crystal  system  method  remark  result
silicon dangling bond backed by one germanium, one oxygen and one silicon atom near the interface of HfO2/SiO2 on Si0.75Ge0.25(001) strained to the silicon lattice  0.6 Å into the Si0.75Ge0.25 from interface 1, the upper (001) face of Si0.75Ge0.25 against SiO2, total charge 0, reaction: Si-H + H2O → Si-OH + H2  HSE06 + transition-state theory with a kT/h prefactor  one path at one site in one model; the molecule starts bonded to another atom; not checked against measurements  log10(k_forward [s⁻¹]), ZPE included, at 125 °C -29.9; log10(k_forward [s⁻¹]), ZPE included, at 400 °C -12.2
trivalent Si center back-bonded to two N atoms and one O atom near the Si(001)/Si2N2O interface  3.4 Å into the amorphous Si2N2O from interface 2, total charge 0, reaction: Si-H + H2O → Si-OH + H2  HISS + transition-state theory with a kT/h prefactor  one path at one site in one model; not checked against measurements  log10(k_forward [s⁻¹]), ZPE included, at 125 °C -11.1; log10(k_forward [s⁻¹]), ZPE included, at 400 °C -1.1; log10(k_rev/s⁻¹) with zero-point energy correction at 125 °C -19.9; log10(k_rev/s⁻¹) with zero-point energy correction at 400 °C -6.2
Si_3≡Si• centre near the interface of SiO2 on Si0.75Ge0.25(001) strained to Si  0.8 Å into the Si0.75Ge0.25 from interface 2, total charge 0, reaction: Si-F + H2O → Si-OH + HF  RPBE + transition-state theory with a kT/h prefactor  one path at one site in one model; may include a change elsewhere in the stack; not checked against measurements  log10(k_forward [s⁻¹]), ZPE included, at 125 °C 4.9; log10(k_forward [s⁻¹]), ZPE included, at 400 °C 8.4; log10(k_rev/s⁻¹) with zero-point energy correction at 125 °C 8.8; log10(k_rev/s⁻¹) with zero-point energy correction at 400 °C 10.7
Ge dangling bond back-bonded to three Ge atoms near the GeO2/Ge(001) interface  0.9 Å into the Ge from interface 1, total charge +1, reaction: Ge-H + H in a bond of the channel → bare Ge + H2  r2SCAN + transition-state theory with a kT/h prefactor  one path at one site in one model; an end point may not be fully relaxed; more than one step, with one saddle converged; the reactants have a lower arrangement; a lower spin state wasn't relaxed; not checked against measurements  log10(k_forward [s⁻¹]), ZPE included, at 125 °C 0.9; log10(k_forward [s⁻¹]), ZPE included, at 400 °C 6.0